Formula	Theory	Remark	Barrier to migration [eV]
diffusion of the pair of substitutional Mn and a vacancy on Al sites in bulk CsCl-type IrAl	DFT-PBEsol	not checked against measurements	3.12